{"formula": "monoclinic KZnInBr4", "sg": "P21/m", "xc": "DFT-HSE06", "theoretical smallest direct gap [eV]": 4.23, "theoretical band gap with SOC [eV]": 3.96}
{"formula": "Cu2AlBSe4", "sg": "I-4", "xc": "DFT-HSE06", "theoretical smallest direct gap [eV]": 2.64, "theoretical band gap with SOC [eV]": 2.61}
{"formula": "triclinic Cs7NbIn3As5", "sg": "P-1", "xc": "DFT-HSE06", "theoretical smallest direct gap [eV]": 1.70, "theoretical band gap with SOC [eV]": 1.65}
{"formula": "triclinic C14H10F6N2", "sg": "P-1", "xc": "DFT-HSE06", "theoretical smallest direct gap [eV]": 4.08, "theoretical band gap with SOC [eV]": 4.08}
{"formula": "triclinic RbMnRu2O8", "sg": "P-1", "xc": "DFT-HSE06", "theoretical smallest direct gap [eV]": 1.86}
{"formula": "triclinic Bi6TcO12", "sg": "P-1", "xc": "DFT-HSE06", "theoretical smallest direct gap [eV]": 1.63}
{"formula": "double perovskite barium magnesium tungstate", "xc": "GW (G0W0@r²SCAN)", "theoretical smallest direct gap [eV]": 4.85, "QP renormalization factor Z_VBM": 0.76, "quasiparticle renormalization factor Z at the CBM": 0.81, "theoretical band gap with SOC [eV]": 4.76, "theoretical minimum direct band gap with spin-orbit coupling [eV]": 4.83}
{"formula": "Li3La2CeS6", "sg": "C2/m", "xc": "DFT-HSE06", "theoretical smallest direct gap [eV]": 2.71}